GdSrBaSbO$_{6}$ (P$\bar{1}$, No. 2) | HSE06 | calculated band gap 5.63 eV
Gd3ReO8 (P21/c) | HSE06 | calculated band gap 3.03 eV
LuRbCs$_{2}$Cl$_{6}$ (Fm$\bar{3}$m, No. 225) | HSE06 | calculated band gap 6.46 eV
Al$_{2}$Pt$_{2}$CoFeHf$_{2}$ (P$\bar{4}$m2, No. 115) | r2SCAN | calculated band gap 0.00 eV
C$_{10}$H$_{8}$I$_{2}$N$_{2}$Zn (C2/c, No. 15) | HSE06 | calculated band gap 3.37 eV
YAgGa2 (Cmcm) | r2SCAN | calculated band gap 0.00 eV
TaSc$_{4}$N$_{5}$ (Immm, No. 71) | HSE06 | calculated band gap 0.00 eV
Li$_{6}$I$_{5}$Br (C2/m, No. 12) | r²SCAN+rVV10 | calculated band gap 4.86 eV
GaAu$_{2}$AgSr (I$\bar{4}$m2, No. 119) | r2SCAN | calculated band gap 0.00 eV
TiCdNa$_{2}$F$_{8}$ (Cmmm, No. 65) | HSE06 | calculated band gap 5.49 eV
NpTh$_{2}$K$_{3}$N$_{6}$ (C2/m, No. 12) | HSE06 | calculated band gap 2.12 eV
TaGaBi$_{2}$O$_{7}$ (Imma, No. 74) | HSE06 | calculated band gap 3.17 eV
Ba3Zn4Al4 (I-43m) | r2SCAN | calculated band gap 0.00 eV
Ta$_{3}$CrMg$_{3}$N$_{8}$ (R$\bar{3}$m, No. 166) | HSE06 | calculated band gap 1.44 eV
PdNa$_{6}$F$_{12}$ (P$\bar{1}$, No. 2) | HSE06 | calculated band gap 2.16 eV
iron oxyfluoride (FeOF) (P4$_{1}$2$_{1}$2, No. 92) | HSE06 | calculated band gap 3.55 eV
CrFeTlF$_{6}$ (Cc, No. 9) | HSE06 | calculated band gap 3.33 eV
GaZnFrF$_{6}$ (Imma, No. 74) | HSE06 | calculated band gap 6.36 eV
TiHfSbAs (P$\bar{6}$m2, No. 187) | r2SCAN | calculated band gap 0.00 eV
CaCuScTeSe2 (Cmcm) | HSE06 | calculated band gap 1.07 eV
GaInCa$_{2}$F$_{8}$ (P2/m, No. 10) | HSE06 | calculated band gap 3.39 eV
C₁₀H₁₀N₂NaO₄ReS₂ (P1̄, no. 2) | HSE06 | calculated band gap 3.66 eV
ZrPr$_{3}$K$_{3}$S$_{8}$ (R$\bar{3}$m, No. 166) | HSE06 (remark: 4f levels left out) | calculated band gap 2.70 eV
Sc$_{4}$TeSe$_{3}$ (Pmmm, No. 47) | HSE06 | calculated band gap 0.00 eV